{"formula": "C1 N1 Nb2", "sg": "Imm2", "case": "neutral V_C, relative to the pure elements, supercell of 32 atoms", "xc": "DFT (r2SCAN)", "formation energy [eV]": 1.68}
{"formula": "C1 Ge2 Si1", "sg": "P-4m2", "xc": "DFT (PBEsol)", "density of states within about 0.4 eV of the Fermi level [states/eV per atom]": 0.096}